HSE06 predicts that a Mn interstitial in 3C-silicon carbide in F-43m (remark: a lower state may be missing; a further charge may be stable; this method missed its lab check) has a most positive thermodynamically stable charge state of 2 e and a lowest stable net charge of 0.00 e.
r2SCAN with HSE06 band edges gives Ca on C's site in C in Fd-3m a most positive thermodynamically stable charge state of 2 e and a lowest stable net charge of -2 e.
r2SCAN with HSE06 band edges predicts that a Si interstitial in cubic STO (remark: a further charge may be stable; a lower state may be missing) has a most positive thermodynamically stable charge state of 4 e and a lowest stable net charge of 0.00 e.
DD-RSH-CAM gives a Gd dopant on a Si site in quartz (silica) in P3<sub>2</sub>21 (remark: the carriers may be the host's own; a charge may not be stable; this method missed its lab check) a most positive thermodynamically stable charge state of 3 e.
HSE06 predicts that a Re dopant on a Mo site in 2H-molybdenum disulphide has a most positive thermodynamically stable charge state of 1 e and a lowest stable net charge of 0.00 e.
DD-RSH-CAM predicts that an In dopant on a Ta site in B-tantala in C2/c (remark: a further charge may be stable) has a most positive thermodynamically stable charge state of 0.00 e and a lowest stable net charge of -2 e.
HSE06 gives interstitial B in α-quartz GeO2 in P3121 (remark: a lower state may be missing; this method missed its lab check) a most positive thermodynamically stable charge state of 3 e and a lowest stable net charge of -1 e.
DD-RSH-CAM gives a Mg dopant on a Ga site in ordered Ga<sub>0.125</sub>Al<sub>0.875</sub>N in Cm (an ordered alloy) (remark: a further charge may be stable; this method missed its lab check) a most positive thermodynamically stable charge state of 0.00 e and a lowest stable net charge of -1 e.
DD-RSH-CAM gives a Si dopant on a F site in α-calcium fluoride (remark: a further charge may be stable) a most positive thermodynamically stable charge state of 5 e and a lowest stable net charge of -3 e.
HSE06 gives Ge on Al's site in α-Al2O3 in R-3c (remark: a further charge may be stable; this method missed its lab check) a most positive thermodynamically stable charge state of 1 e and a lowest stable net charge of -3 e.
HSE06 predicts that a H interstitial in magnesium aluminate spinel in Fd-3m (remark: a lower state may be missing) has a most positive thermodynamically stable charge state of 1 e and a lowest stable net charge of -1 e.
HSE06 predicts that a Ni interstitial in cubic zinc telluride (remark: a lower state may be missing; this method missed its lab check) has a most positive thermodynamically stable charge state of 1 e and a lowest stable net charge of 0.00 e.